First-principles data

According to DD-RSH-CAM, Ca on the La site (CaLa) in A-type La2O3 has a d_NN(Ca–O) at q = +1 of 2.24 angstrom, an off-center displacement of Ca (charge state +1) of 0.30 angstrom, a d_NN(Ca–O) at q = -1 of 2.29 angstrom and an off-center displacement of Ca (charge state -1) of 0.17 angstrom.
According to HSE06, Ca on Si's site in ZrSiO4 [I41/amd] (remark: this charge state isn't settled) has a d_NN(Ca–O) at q = 0 of 2.07 angstrom, an off-center displacement of Ca (charge state 0) of 0.70 angstrom, a d_NN(Ca–O) at q = -2 of 2.02 angstrom and an off-center displacement of Ca (charge state -2) of 0.68 angstrom.
At the DD-RSH-CAM level, Ca on Ba's site in rhombohedral BaTiO3 [R3m] (remark: this charge state isn't settled) shows a d_NN(Ca–O) at q = +4 of 2.36 angstrom and an off-center displacement of Ca (charge state +4) of 0.51 angstrom.